HSE06 predicts that Na4Y2ScInS8 (space group C2/m) (+2% biaxial strain in the (100) plane) has a calculated band gap of 2.16 eV.
B3PW91 gives Zn3InBiSe6 (space group R3) (in the Zn3TlInSe6 lattice) a calculated band gap of 2.29 eV.